Computed values

crystal & symmetry & system & theory & remark & result \\
\hline
interstitial H near the interface of h-BN on monolayer MoS2 & - & 0.5 Å into the h-BN from interface 1, bonded to 1 N at charge +1, bonded to 1 S at charge -1 & HSE06+D3(BJ) & one site in one model; includes a wider rearrangement of the stack; not converged with the cell's size; this method missed its lab check; includes rebonding & offset ΔQ of the potential energy minima in the configuration coordinate diagram, +1/-1 5.8 amu^½ Å \\
reaction Ni(iPr-dad)2(g) + Al(C2H5)3(g) → NiAl(s) + 2 iPr-dad(g) + 3/2 C2H4(g) + 3/2 C2H6(g) & - & iPr-dad: 1,4-diisopropyl-1,4-diazabutadiene & rev-vdW-DF2 & this method missed its lab check, putting depositions too far uphill & ΔE$_{rxn}$ (electronic) -0.29 eV; ΔG at 200 °C with each gas at 1 bar -2.65 eV; ΔG at 300 °C with each gas at 1 bar -3.11 eV; ΔG at 400 °C with each gas at 1 bar -3.56 eV \\
hexagonal La2O3 & P-3m1 & Si on La's site next to interstitial H, charge +1, spin 1/2, about C1 symmetry, nucleus: La with 7 O at 2.40 to 2.85 Å, 3.84 Å from the atom with the most spin & DD-PBE0 on HSE06 geometries & this charge is never the stable one; probably depends on the cell's size & Voronoi atomic spin population ρ 0.129 electrons \\
bare (10$\bar{1}$0)-oriented GaN surface & - & ordered monolayer of the thiol C6H5F9S (R-SH → RS* + H*, R = 1H,1H,2H,2H-perfluorohexyl, H* on a surface anion), 2-molecule cell, 2.43 molecules/nm² & r2SCAN+rVV10 on rev-vdW-DF2 geometries & this kind of calculation missed its lab check; such changes were mostly too negative & vacuum level shift ΔE$_{vac}$ on coating, excluding band bending 0.00 eV \\